{"formula": "gas-phase dissociation Co(MeCp)(CO)2⁻ → Co(CO)2 + MeCp⁻", "xc": "ωB97M-V//ωB97X-D3(BJ)", "remark": "not checked against measurements; the double hybrid and the other functionals disagree; spin-contaminated", "dissociation energy (T = 0 K) [eV]": 2.20}
{"formula": "H⁺ elimination from SiH₃(NH₂)⁺ in vacuum to yield SiH₂(NH₂)", "xc": "ωB97M-V//ωB97X-D3(BJ)", "remark": "not checked against measurements", "dissociation energy (T = 0 K) [eV]": 7.84}
{"formula": "the gas-phase dissociation SiMeBr2⁻ → SiBr2 + CH3⁻", "xc": "ωB97M-V//ωB97X-D3(BJ)", "remark": "not checked against measurements", "dissociation energy (T = 0 K) [eV]": 4.38}
{"formula": "the gas-phase dissociation Si(NMe2)3(OiPr)⁺ → Si(NMe2)2(OiPr)⁺ + NMe2", "xc": "ωB97M-V//ωB97X-D3(BJ)", "remark": "not checked against measurements", "dissociation energy (T = 0 K) [eV]": 2.20}